DFT results

PBE predicts that B1 InN has a Poisson's ratio (Voigt–Reuss–Hill average) of 0.255, a longitudinal sound speed in the polycrystalline material of 5.885 km s⁻¹, an isotropic aggregate VS of 3.375 km s⁻¹ and a Debye temperature (elastic) of 474.2 K. When InN (P63mc) is measured, the Debye temperature is 660 K (calorimetric, fit over narrow temperature range, heat capacity Debye fit). HSE06@PBE predicts that BaPSe3 (space group P2_1/c, No. 14) (+1.6% strain applied along the [001] axis) has a calculated bandgap energy of 3.07 eV. PBE predicts that AuInSTe (space group R3m) (on the lattice of AuGaSTe) has a DOS near EF (about ±0.2 eV) of 0.078 states/eV per atom. PBE gives ZnSrPF (space group P4/nmm, No. 129) (remark: doubtful: it includes the strain energy of another functional's geometry) an enthalpy of formation of -1.89 eV/atom. MACE-MPA-0 (machine-learned potential) gives Zn3MgO4 (space group P-4m2, No. 115) (+1.5% strain applied along the [110] axis) an atomic volume of 12.4 Å³/atom. PBE gives RuZrBa2O6 (space group Fm-3m, No. 225) a calculated density of 6.628 g/cm³, an average nearest-neighbor distance of 2.211 Å, a lattice parameter a of 8.263 Å and an average distance from the Ba site to its 12 nearest neighbors of 2.922 Å. PBE gives NiBrI (space group R3m) a calculated bandgap energy of 0.47 eV. PBE+D3(BJ) gives MoWSe2Te2 (space group P3m1, No. 156) (-1.6% strain applied along the [1-100] axis) a lattice parameter a of 3.349 Å, a unit-cell parameter c of 13.29 Å, a calculated density of 8.829 g/cm³, an average nearest-neighbor distance of 2.588 Å, a shortest bond length from Te to its first coordination sphere of 2.698 Å and a distance from Te to its farthest first-shell neighbor of 2.716 Å. RPBE predicts that SiSn (space group Pmma, No. 51) (remark: doubtful) has a DOS near EF (about ±0.2 eV) of 0.059 states/eV per atom. PBEsol gives CoMoSi4 (space group R-3m, No. 166) an atomic volume of 14.0 Å³/atom. PBEsol gives V6Na3N11 (space group P4bm, No. 100) (10 GPa) a lattice parameter a of 10.94 Å, a unit-cell parameter c of 3.824 Å, a calculated density of 3.838 g/cm³, an average nearest-neighbor distance of 1.891 Å, a shortest bond length from Na to its first coordination sphere of 2.607 Å and a distance from Na to its farthest first-shell neighbor of 3.267 Å. r2SCAN+rVV10 gives PtNbSe4 (space group P2/m, No. 10) an atomic volume of 22.6 Å³/atom. PBEsol gives PdCoMn2 (space group P4/mmm, No. 123) a DOS near EF (about ±0.2 eV) of 0.564 states/eV per atom, a mean carrier speed at the Fermi energy of 3.275 10⁵ m/s, a spin polarisation in the vicinity of the Fermi level of 54.13 % and a max. atomic spin moment ms of 3.440 Bohr magnetons. MACE-MPA-0 (machine-learned potential) predicts that ZnCd2Te3 (space group Imm2, No. 44) (uniaxially strained by +1.5% along [001], zero transverse strain) (remark: without LO-TO splitting) has a top zone-centre optical mode of 154 cm-1. r2SCAN gives hexagonal La2O2S (space group P-3m1, No. 164) a calculated lowest direct bandgap of 3.891 eV. HSE06 gives a sheet of MoZrHfSe6 (remark: doubtful: the k-mesh, or the interpolation on it, may be too coarse) a max. atomic spin moment ms of 2.115 Bohr magnetons.